Relaxed structures from a DFT study of an O vacancy near the interface of orthorhombic HfO2(100) on amorphous SiO2

They can include metastable forms and reference structures, such as a clean host or a free molecule. Learned potentials proposed many of the starting structures, and made any amorphous part.

A periodic cell (Hf100O347Si74, charge -2), relaxed in HSE06:
521
Lattice="11.312 11.2991 0 -11.2096 11.2991 0 0 0 25.829" pbc="T T T"
O -1.62 7.975 0.017
O -0.083 10.202 0.042
O -0.039 21.504 0.038
O -4.483 12.338 0.121
O -1.597 19.246 0.06
O 2.843 6.01 0.194
O -6.331 7.613 0.221
O 4.931 7.635 0.218
O 6.781 12.344 0.162
O 2.916 17.295 0.162
O 0.313 6.743 0.329
O -4.032 8.822 0.261
O 7.232 8.815 0.271
O -1.935 13.186 0.298
O 9.333 13.205 0.283
O 0.385 18.071 0.318
O -8.807 10.911 0.381
O 2.449 10.924 0.394
O 4.926 15.447 0.416
O -6.365 15.418 0.51
Hf -2.211 4.122 0.939
Hf 1.054 4.906 0.909
Hf -8.789 13.151 0.929
Hf 2.429 13.138 0.963
Hf -2.168 15.421 1.01
Hf 1.118 16.27 0.987
Hf -7.723 9.297 1.119
Hf 3.551 9.318 1.121
Hf 0.002 8.555 1.201
Hf 0.018 19.864 1.212
Hf 4.602 5.886 1.291
Hf 6.833 10.647 1.282
Hf -4.449 10.664 1.256
Hf 4.66 17.161 1.307
Hf -3.064 7.378 1.416
Hf -0.791 11.893 1.44
Hf 10.489 11.913 1.439
Hf -5.318 14.036 1.37
Hf 5.926 14.087 1.354
Hf -3.05 18.622 1.466
O -2.497 10.677 1.748
O 8.784 10.722 1.749
O -6.972 12.808 1.725
O -0.432 3.719 1.831
O 4.261 12.922 1.789
O -4.713 6.193 1.885
O 1.864 8.416 1.906
O -0.351 14.98 1.855
O 1.893 19.697 1.884
O -4.706 17.424 1.978
O 2.006 3.433 2.306
O 0.969 1.102 2.444
O -5.941 10.019 2.398
O 5.293 10.1 2.394
O 0.992 12.378 2.446
O -3.541 14.59 2.439
O 7.71 14.633 2.409
O 2.051 14.679 2.449
O -2.408 5.599 2.562
O -1.36 7.89 2.561
O -2.347 16.883 2.568
O 3.219 16.852 2.646
O -1.355 19.211 2.579
O -7.117 7.852 2.655
O 4.162 7.923 2.655
O -0.263 10.176 2.678
O -4.727 12.264 2.695
O 6.516 12.328 2.725
O -0.201 21.496 2.677
O 3.386 5.569 2.794
O 0.769 6.097 2.941
O 7.454 8.73 2.94
O 0.738 17.415 2.945
O -3.775 8.628 2.994
O -8.24 10.609 3
O 3.019 10.691 3.02
O 5.33 15.32 3.018
O -1.488 1.627 3.097
O -1.438 12.896 3.114
O -5.911 15.02 3.14
Hf 0.294 2.851 3.576
Hf -4.221 5.103 3.642
Hf 2.448 7.267 3.619
Hf -6.612 11.784 3.574
Hf 4.65 11.835 3.6
Hf 0.296 14.125 3.62
Hf 2.447 18.59 3.611
Hf -2.019 9.645 3.719
Hf 9.248 9.674 3.712
Hf -4.408 16.314 3.822
Hf -0.961 6.253 4.01
Hf -5.629 8.545 3.973
Hf 5.634 8.631 3.978
Hf 1.266 10.82 3.983
Hf -9.974 10.852 3.99
Hf -3.294 13.09 4.013
Hf 7.988 13.12 4.013
Hf 3.46 15.357 4.015
Hf -0.992 17.545 4.021
Hf 3.498 3.996 4.167
O -7.841 13.168 4.346
O -1.004 4.209 4.483
O -5.456 6.495 4.487
O 5.926 6.685 4.54
O 1.273 8.74 4.507
O -3.191 11.046 4.538
O 8.079 11.083 4.521
O 3.537 13.272 4.466
O -0.906 15.506 4.534
O 1.296 20.049 4.496
O 0.509 1.296 5.01
O -1.711 8.059 5.043
O -6.216 10.303 5.014
O 5.043 10.358 5.03
O 0.57 12.568 5.014
O 7.325 14.866 5.046
O -1.694 19.366 5.043
O 1.556 3.583 5.105
O -3.902 14.775 5.09
O 2.785 17.099 5.108
O -2.819 5.814 5.194
O 2.794 5.795 5.174
O -7.335 8.044 5.247
O -0.577 10.319 5.25
O -5.116 12.593 5.248
O 1.719 14.828 5.222
O -2.793 17.069 5.244
O -0.535 21.64 5.242
O 3.939 8.06 5.252
O 6.214 12.617 5.305
O 0.212 6.491 5.706
O -4.332 8.794 5.681
O 6.964 8.87 5.684
O -8.81 11.03 5.717
O 2.459 11.046 5.72
O 4.704 15.553 5.715
O 0.219 17.811 5.72
O -2.062 13.294 5.75
O 9.179 13.325 5.757
Hf 4.609 6.28 6.197
Hf 0.091 8.571 6.248
Hf -8.848 13.187 6.218
Hf 0.126 19.894 6.24
Hf -2.171 4.073 6.267
Hf -4.458 10.889 6.265
Hf 6.848 10.887 6.276
Hf 2.345 13.084 6.268
Hf -2.173 15.339 6.308
Hf 4.599 17.621 6.269
Hf -5.596 14.23 6.539
Hf 1.44 5.081 6.645
Hf -3.172 7.402 6.574
Hf -7.633 9.649 6.602
Hf 3.649 9.642 6.616
Hf -0.89 11.906 6.595
Hf 10.421 11.949 6.584
Hf 5.891 14.183 6.647
Hf 1.39 16.41 6.644
Hf -3.134 18.712 6.571
O -4.862 6.207 7.104
O 1.914 8.543 7.143
O -4.813 17.571 7.15
O 1.961 19.797 7.116
O -0.356 3.962 7.155
O -2.627 10.772 7.159
O 8.659 10.822 7.169
O -7.085 12.862 7.168
O 4.167 13.055 7.183
O -0.321 15.259 7.174
O 0.861 1.162 7.585
O -1.392 7.927 7.622
O -5.853 10.174 7.64
O 5.405 10.236 7.637
O 0.872 12.432 7.579
O -1.35 19.246 7.623
O 3.192 5.675 7.725
O 7.665 14.738 7.701
O -3.609 14.75 7.737
O 3.182 16.932 7.674
O -2.507 5.669 7.812
O -7 7.927 7.842
O -0.264 10.165 7.804
O -2.467 16.984 7.829
O -0.194 21.484 7.783
O 1.979 3.396 7.926
O 4.25 8.018 7.895
O -4.698 12.431 7.921
O 6.555 12.476 7.949
O 2.028 14.671 7.918
O 0.785 6.244 8.324
O -3.751 8.507 8.336
O 7.508 8.56 8.333
O -6.009 15.251 8.331
O 0.811 17.539 8.34
O -1.512 1.746 8.414
O -8.179 10.708 8.394
O 3.071 10.809 8.365
O -1.474 13.035 8.414
O 5.293 15.253 8.416
Hf 9.205 9.716 8.84
Hf 2.54 18.703 8.848
Hf 0.186 2.873 8.911
Hf -4.328 5.204 8.878
Hf 2.513 7.408 8.857
Hf -2.072 9.698 8.851
Hf -6.472 11.924 8.921
Hf 4.779 11.946 8.928
Hf 0.223 14.168 8.92
Hf -4.283 16.492 8.867
Hf -1.07 6.396 9.148
Hf -10.033 10.805 9.113
Hf 1.219 10.779 9.124
Hf -1.046 17.707 9.161
Hf 3.408 4.057 9.319
Hf -5.579 8.665 9.261
Hf 5.69 8.677 9.276
Hf -3.336 13.232 9.281
Hf 7.962 13.225 9.32
Hf 3.463 15.323 9.319
O 1.259 20.037 9.637
O -5.581 6.573 9.676
O 5.676 6.579 9.69
O 1.221 8.738 9.659
O -0.979 4.337 9.81
O -0.929 15.638 9.818
O -3.014 11.217 9.945
O 8.251 11.226 9.949
O -7.689 13.255 9.947
O 3.576 13.258 9.978
O 0.63 1.229 10.095
O 0.69 12.515 10.083
O -1.686 8.136 10.211
O -6.111 10.417 10.235
O 5.159 10.445 10.225
O 2.774 17.112 10.232
O -1.648 19.447 10.214
O 2.72 5.834 10.26
O -0.592 10.343 10.331
O -0.535 21.65 10.321
O -2.873 5.956 10.368
O -3.954 15.008 10.392
O 7.331 15.008 10.385
O -2.831 17.254 10.374
O -7.392 8.164 10.512
O 1.608 3.543 10.601
O 3.884 8.181 10.557
O -5.052 12.752 10.575
O 6.221 12.761 10.595
O 1.647 14.83 10.601
O -4.277 8.919 10.943
O 0.007 6.546 10.999
O 6.975 8.928 10.972
O -6.57 15.593 11.015
O 4.684 15.591 11.035
O 0.058 17.852 10.996
O -2.145 2.212 11.13
O -8.997 10.827 11.095
O 2.265 10.816 11.105
O -2.108 13.508 11.12
Hf 4.458 6.39 11.425
Hf 0.125 8.641 11.411
Hf 4.501 17.679 11.408
Hf 0.179 19.944 11.401
Hf -2.243 4.268 11.46
Hf -9.031 12.864 11.466
Hf 2.217 12.85 11.479
Hf -2.204 15.557 11.459
Hf -4.542 10.929 11.619
Hf 6.717 10.935 11.638
Hf -1.278 11.717 11.632
Hf 10.003 11.72 11.638
Hf 1.239 5.263 11.828
Hf -3.05 7.536 11.806
Hf 1.279 16.555 11.817
Hf -3.003 18.835 11.816
O -4.891 6.333 12.134
Hf -5.312 14.343 12.059
Hf 5.947 14.346 12.067
O -4.838 17.632 12.153
O 1.806 8.222 12.301
Hf -7.914 9.477 12.252
Hf 3.338 9.469 12.283
O 1.866 19.528 12.277
O -0.44 3.986 12.49
O -0.398 15.283 12.493
O 0.291 1.483 12.588
O -2.824 11.052 12.566
O 8.444 11.069 12.566
O 0.328 12.782 12.581
O 3.013 5.795 12.814
O 3.055 17.094 12.795
O -1.392 8.163 12.862
O -0.306 10.298 12.902
O -7.735 12.322 12.921
O 3.508 12.311 12.94
O -1.337 19.462 12.857
O -0.251 21.595 12.897
O -2.493 5.788 12.957
O -6.093 10.362 13.034
O 5.163 10.364 13.047
O -2.44 17.083 12.958
O -6.649 7.712 13.134
O -5.121 12.566 13.079
O 6.128 12.569 13.095
O 1.9 3.281 13.234
O 4.617 7.709 13.168
O 1.945 14.576 13.232
O -3.752 15.085 13.195
O 7.508 15.09 13.194
Si 0.29 2.871 13.382
Si 0.335 14.168 13.381
Si -5.169 7.202 13.539
O -3.98 8.238 13.523
O 7.289 8.231 13.543
Si 6.098 7.197 13.563
O -6.666 14.722 13.551
O 4.59 14.713 13.559
Si -6.421 11.817 13.726
Si 4.829 11.818 13.741
O 0.853 17.138 13.745
O 0.806 5.834 13.757
Si -0.95 9.268 13.986
Si -0.894 20.564 13.981
Si -3.46 5.139 14.106
O -8.525 9.853 14.141
Si -3.401 16.431 14.109
O 2.731 9.845 14.172
Si 3.17 3.506 14.345
Si 2.282 6.109 14.297
Si 3.213 14.805 14.345
Si 2.33 17.413 14.28
O -4.794 5.986 14.589
O -4.73 17.275 14.606
O -0.256 2.686 14.844
O 0.315 8.723 14.817
O -0.194 13.981 14.848
O 0.376 20.023 14.805
O -2.079 9.598 15.103
O 9.189 9.595 15.098
O 2.941 16.18 15.14
Si 1.954 20.217 15.132
O 2.894 4.873 15.153
O 2.536 7.419 15.181
Si 1.891 8.909 15.157
O 2.598 18.726 15.156
O -6.44 11.979 15.357
O 4.807 11.984 15.373
O -8.356 13.641 15.434
O 2.892 13.65 15.442
O -2.511 16.268 15.45
O -2.582 4.979 15.453
O -10.836 11.6 15.954
O 0.437 11.597 15.969
Si -0.239 1.769 16.166
Si -0.176 13.066 16.173
Si -7.112 13.121 16.315
Si 4.133 13.131 16.327
O -1.78 7.348 16.425
O -1.718 18.643 16.417
O -6.182 14.456 16.494
O 5.068 14.464 16.502
Si -2.072 8.938 16.593
O -1.73 12.867 16.567
O 9.519 12.871 16.566
Si -2.012 20.231 16.588
Si -1.886 5.764 16.692
O -9.435 9.523 16.658
O 1.811 9.508 16.685
Si -1.822 17.059 16.69
O -0.492 5.012 17.035
O -0.429 16.312 17.047
Si 0.579 10.452 17.129
Si 0.638 21.751 17.11
O 0.537 2.627 17.294
O 0.597 13.927 17.301
O -3.745 14.381 17.255
O 7.503 14.382 17.267
O -3.497 9.143 17.399
O 7.775 9.138 17.398
O -0.834 9.66 17.373
O -0.77 20.952 17.361
Si -5.2 14.887 17.698
Si 6.049 14.894 17.707
O -7.526 12.676 17.825
O 3.712 12.698 17.839
Si -2.558 13.468 17.809
Si 8.695 13.469 17.812
Si -0.233 3.804 18.094
O -2.669 5.564 18.076
Si -0.174 15.101 18.104
O -5.145 16.457 18.114
O 6.109 16.466 18.116
O -2.613 16.865 18.07
O -10.348 11.273 18.471
O 0.906 11.275 18.489
O -3.2 12.254 18.641
O 8.058 12.255 18.648
O -1.587 3.091 18.664
O -1.532 14.389 18.666
Si -4.213 8.904 18.861
Si 7.054 8.901 18.859
Si -3.959 5.806 18.976
O -5.662 14.05 18.996
O 5.579 14.066 19.009
Si -3.902 17.102 18.971
O -5.829 9.031 19.149
O 5.439 9.036 19.149
O 0.633 4.308 19.33
O -3.969 7.375 19.27
O 7.288 7.371 19.268
Si -6.963 13.144 19.288
Si 4.28 13.159 19.304
O 0.69 15.596 19.346
O 1.231 6.881 19.663
O 1.298 18.161 19.676
O -3.508 9.943 19.879
O 7.759 9.937 19.878
Si -2.807 11.39 19.941
Si 8.461 11.384 19.941
Si 0.374 22.202 19.927
Si 0.317 10.922 19.95
O -1.232 11.247 20.017
O 10.036 11.236 20.001
O 0.574 20.623 20.032
O 0.516 9.344 20.072
O -6.496 11.849 20.105
O 4.749 11.852 20.101
O -7.932 13.962 20.314
O -3.831 5.059 20.393
Si 1.137 5.42 20.352
O -8.207 8.687 20.39
O 3.054 8.699 20.358
O 3.323 13.963 20.352
O -3.766 16.362 20.392
Si 1.185 16.706 20.375
Si 1.522 8.209 20.546
Si -6.6 8.761 20.576
Si 4.658 8.77 20.57
Si 1.568 19.496 20.553
O 2.62 5.094 20.861
O 2.659 16.381 20.91
O -10.233 11.708 21.112
O 1.017 11.745 21.131
O -3.242 12.21 21.235
O 8.033 12.195 21.243
O 5.108 15.639 21.2
O -6.149 15.658 21.155
O -6.088 7.42 21.326
O 5.149 7.429 21.333
Si 3.55 3.897 21.364
Si 3.595 15.19 21.414
O 0.185 5.5 21.661
O -6.219 9.904 21.659
O 5.025 9.913 21.659
Si -6.531 11.474 21.683
Si 4.719 11.484 21.681
Si -4.656 15.922 21.663
Si 6.61 15.912 21.676
O 0.212 16.8 21.668
O 1.069 7.914 22.074
O 1.073 19.222 22.072
O -4.022 14.566 22.237
O 7.264 14.557 22.237
O -7.959 11.736 22.32
O 3.298 11.76 22.33
Si -3.984 12.973 22.41
Si 7.282 12.964 22.41
Si -9.531 11.939 22.532
Si 1.727 11.966 22.55
O -5.468 12.35 22.523
O 5.791 12.357 22.51
O -4.781 5.765 22.81
Si 0.447 6.607 22.823
O -4.747 17.069 22.802
Si 0.476 17.907 22.832
Si -5.82 7.012 22.876
Si 5.429 7.019 22.88
O 3.345 3.65 22.951
O 3.391 14.953 23.005
O 1.367 2.121 23.096
O 1.415 13.436 23.144
O 4.117 17.971 23.627
O 4.064 6.675 23.654
O -0.917 6.769 23.66
O -5.116 8.211 23.726
O 6.142 8.22 23.722
O -10.02 10.87 23.651
O 1.247 10.877 23.656
O -0.88 18.049 23.687
O -3.118 12.727 23.754
O 8.125 12.694 23.763
O 1.655 17.516 23.84
O 1.604 6.214 23.857
Si 2.489 2.836 24.068
Si 2.533 14.146 24.129
Si 2.805 6.954 24.676
Si 2.864 18.247 24.658
O -7.908 13.042 24.904
O 3.34 13.036 24.948
O 2.709 19.772 25.147
O 2.64 8.478 25.164
Si -5.411 8.655 25.237
Si 5.863 8.671 25.234
Si -10.108 11.05 25.241
Si 1.15 11.056 25.244
Si -1.136 6.431 25.25
Si -3.296 13.211 25.262
Si 7.958 13.197 25.265
Si -1.097 17.72 25.282
O 1.846 3.582 25.395
O -0.664 4.773 25.466
O 1.9 14.871 25.489
O -0.602 16.09 25.547
O -6.075 10.077 25.626
O 5.199 10.092 25.626
O -3.807 14.696 25.636
O 7.452 14.693 25.606
O 0.597 1.221 25.751
O -2.683 5.894 25.794
O 0.629 12.517 25.754
O -2.656 17.172 25.812
